Simulation summary

Within rev-vdW-DF2, solid Ru(C5Me5)(C11H11) (C11H11 has SMILES Cc1ccc(C)[c-]2cccc12) (molecular crystal, space group P21/c, 4 formula units per primitive cell) (remark: this method missed its lab check on differences between like compounds; this functional's sublimation energies depend on the pseudopotentials) is found to have a sublimation energy excluding zero-point and thermal contributions of 122.0 kJ/mol, a ΔH_sub(298 K) estimated as ΔE_static − 2RT of 117.1 kJ/mol, an energy cost of breaking up the lattice into free molecules without geometry relaxation of 125.7 kJ/mol and a ΔE_intra (crystal conformation → relaxed gas-phase conformation) of -3.7 kJ/mol.

Within r2SCAN-D4//rev-vdW-DF2, solid Ti(C10H11)Cl3 (C10H11 has SMILES c1cc2c([cH-]1)C1CCC2C1) (molecular crystal, space group Pca21, 4 formula units per primitive cell) (remark: the same calculation in rev-vdW-DF2 missed its lab check on differences between like compounds) is found to have a sublimation energy excluding zero-point and thermal contributions of 96.6 kJ/mol, a ΔH_sub(298 K) estimated as ΔE_static − 2RT of 91.6 kJ/mol and a change in D4 dispersion energy on sublimation (static, gas minus crystal) of 55.5 kJ/mol.